Simulation summary

r2SCAN run on Mg2Ti9Co2I5 in P-4m2 finished: mass density = 4.39 g/cm3, E_hull (compound itself excluded from the hull) = 61 meV/atom, cohesive energy per atom = 3.92 eV/atom, DOS(EF) = 0.51 per eV per atom
r²SCAN+rVV10 run on NaSc(SeO3)2 in P-3 finished: mass density = 3.51 g/cm3, E_hull (compound itself excluded from the hull) = 84 meV/atom, cohesive energy per atom = 4.60 eV/atom
r2SCAN run on Ti2MnNi3Sb3 in C2 finished: mass density = 7.41 g/cm3, E_hull (compound itself excluded from the hull) = 12 meV/atom, cohesive energy per atom = 4.34 eV/atom, DOS(EF) = 0.50 per eV per atom
r²SCAN+rVV10 run on Zr3Nb4In in P4/mmm finished: mass density = 7.84 g/cm3, cohesive energy per atom = 6.05 eV/atom, DOS(EF) = 1.099 per eV per atom
r2SCAN run on MgTa2O6 in P42/mnm finished: mass density = 7.82 g/cm3, cohesive energy per atom = 6.96 eV/atom
PBEsol run on RbCrN2 in Fd-3m finished: mass density = 4.22 g/cm3, E_hull (compound itself excluded from the hull) = -122 meV/atom, DOS(EF) = 0.41 per eV per atom
r2SCAN run on GaAlSi2As2 in P3m1 finished: mass density = 3.82 g/cm3, E_hull (compound itself excluded from the hull) = 48 meV/atom, cohesive energy per atom = 3.90 eV/atom
PBEsol run on MgIr2P2 in P3221 finished: mass density = 9.28 g/cm3, E_hull (compound itself excluded from the hull) = 179 meV/atom
r²SCAN+U run on TiVO3 in R32 finished: mass density = 4.70 g/cm3, E_hull (compound itself excluded from the hull) = 30 meV/atom
r2SCAN run on Ta3C2N in P6_3/mmc finished: mass density = 14.62 g/cm3, E_hull (compound itself excluded from the hull) = 19 meV/atom, cohesive energy per atom = 8.21 eV/atom, DOS(EF) = 0.14 per eV per atom
r²SCAN+rVV10 run on MgSe in Cmcm finished: mass density = 3.89 g/cm3, E_hull (compound itself excluded from the hull) = 60 meV/atom, cohesive energy per atom = 3.67 eV/atom [lab value: MgSe (phase not stated): cohesive energy 662 kJ/mol (heats of formation); MgSe (rock salt, Fm-3m): density 4.21 g/cm³]
r2SCAN run on RaNiO3 in P6_3/mmc finished: mass density = 7.90 g/cm3, E_hull (compound itself excluded from the hull) = -126 meV/atom, cohesive energy per atom = 4.83 eV/atom
r²SCAN+rVV10 run on LiBe2GaSe4 in Pc finished: mass density = 4.34 g/cm3, E_hull (compound itself excluded from the hull) = 27 meV/atom, cohesive energy per atom = 3.87 eV/atom
r2SCAN run on Ag2MgGeTe4 in I-4 finished: mass density = 5.35 g/cm3, E_hull (compound itself excluded from the hull) = 4 meV/atom, cohesive energy per atom = 2.88 eV/atom
r2SCAN run on Zn7Ga24O4N26 in Imm2 finished: mass density = 5.40 g/cm3, E_hull (compound itself excluded from the hull) = 85 meV/atom, cohesive energy per atom = 4.16 eV/atom
r2SCAN run on Pd19Pt2Au6O30 in Immm finished: mass density = 9.21 g/cm3, E_hull (compound itself excluded from the hull) = 34 meV/atom, cohesive energy per atom = 3.87 eV/atom, DOS(EF) = 0.15 per eV per atom
r2SCAN run on CdSc2O4 in Fd-3m finished: mass density = 4.86 g/cm3, E_hull (compound itself excluded from the hull) = 2 meV/atom, cohesive energy per atom = 6.04 eV/atom
r²SCAN+rVV10 run on Cu2In2TiS4 in P4_2/mcm finished: mass density = 4.60 g/cm3, E_hull (compound itself excluded from the hull) = 127 meV/atom, cohesive energy per atom = 4.14 eV/atom
PBEsol run on Rh5SnSi2 in I4/mcm finished: mass density = 10.13 g/cm3, E_hull (compound itself excluded from the hull) = 95 meV/atom, DOS(EF) = 0.45 per eV per atom
r2SCAN run on Sc2ZrC4 in P4/mmm finished: mass density = 4.55 g/cm3, E_hull (compound itself excluded from the hull) = 26 meV/atom, cohesive energy per atom = 6.94 eV/atom, DOS(EF) = 0.32 per eV per atom
r2SCAN run on NaZnGa3As2Se2 in P3m1 finished: mass density = 4.85 g/cm3, E_hull (compound itself excluded from the hull) = 24 meV/atom, cohesive energy per atom = 3.10 eV/atom
r2SCAN run on Fe6GeTe6S2 in C222 finished: mass density = 5.26 g/cm3, cohesive energy per atom = 3.64 eV/atom, DOS(EF) = 0.057 per eV per atom
r2SCAN run on Mg2HfIr2Cu in P4/mmm finished: mass density = 11.84 g/cm3, E_hull (compound itself excluded from the hull) = 55 meV/atom, cohesive energy per atom = 5.26 eV/atom, DOS(EF) = 0.25 per eV per atom
r2SCAN run on Na2AgPS4 in P2_1 finished: mass density = 2.84 g/cm3, E_hull (compound itself excluded from the hull) = 22 meV/atom, cohesive energy per atom = 3.30 eV/atom